Computed values

Formula; Theory; Remark; 0 K thermochemical limit for the reaction [eV]
gas-phase dissociative electron attachment e⁻ + ZnCp → Zn + Cp⁻; CCSD(T)//ωB97X-D3(BJ); not checked against measurements; -0.87
reaction RhF(g) + e⁻ → Rh⁺(g) + F⁻(g) + e⁻; ωB97M-V//ωB97X-D3(BJ); "not checked against measurements; an atom's spin-orbit lowering may be too small"; 8.01